Calculated properties

Zr₂TaSi₂ (P4/mbm, no. 127) was studied in PBEsol, where its single-crystal elastic constant C44 equals 134.8 GPa and its polycrystalline Poisson's ratio ν (Hill average) equals 0.222.
ordered Cd₀.₆Zn₀.₄Se₀.₂Te₀.₈ (I4̄m2, no. 119) was studied in Stillinger-Weber (force field), where its single-crystal elastic constant C44 equals 27.18 GPa, its polycrystalline Poisson's ratio ν (Hill average) equals 0.306, its v_L (polycrystal) equals 3.739 km/s, its speed of sound (shear waves, polycrystal) equals 1.976 km/s and its elastic-constant Debye temperature T_D equals 210.7 K.
Within PBEsol, ordered Hg₀.₅Zn₀.₅Se (I4̄2d, no. 122) is found to have a single-crystal elastic constant C44 of 28.81 GPa, a polycrystalline Poisson's ratio ν (Hill average) of 0.342, a v_L (polycrystal) of 3.510 km/s, a speed of sound (shear waves, polycrystal) of 1.720 km/s and an elastic-constant Debye temperature T_D of 195.6 K.
ordered Mg₂IrGe₀.₅Si₀.₅ (P6̄m2, no. 187) was studied in PET-OMat-S (machine-learned potential), where its single-crystal elastic constant C44 equals 65.36 GPa, its polycrystalline Poisson's ratio ν (Hill average) equals 0.247, its v_L (polycrystal) equals 5.164 km/s, its speed of sound (shear waves, polycrystal) equals 2.994 km/s and its elastic-constant Debye temperature T_D equals 382.4 K.